1. hexagonal cadmium(II) telluride, neutral Cd-on-Te antisite defect (Cd_{Te}), supercell size: 36 atoms: DFT-PBEsol (remark: doubtful) total spin magnetic moment of the cell 0.250 Bohr magnetons, largest local spin magnetic moment μ_spin 0.024 Bohr magnetons
2. Zn2SiO4 (space group I-42d), Na substituting for Si, 1 in 6: DFT-PBEsol total spin magnetic moment of the cell 3 Bohr magnetons, largest local spin magnetic moment μ_spin 0.496 Bohr magnetons